DFT results

AgZnF₃ (Pnma), ion: F, by: vacancy, directions: 3 / HSE06 (on a learned potential's structures, which DFT didn't relax again where its forces were small, with any size correction from that potential's own relaxations, and in HSE06's lattice) / HSE06 migration energy for three-dimensional vacancy-mediated F diffusion 0.28 eV
ScAl₃F₁₂ (R-3c), ion: F, by: vacancy, directions: 3 / a search for hops corrected in HSE06 (with a learned potential, which alone relaxed some or all structures) / HSE06 migration energy for three-dimensional vacancy-mediated F diffusion 0.56 eV